hexagonal PrAgPb (10-10) (P63mc, No. 186), slab thickness = 8.4 Å by PBEsol+SOC (remark: not the ground state) -> surface energy per unit area 1.16 J m⁻²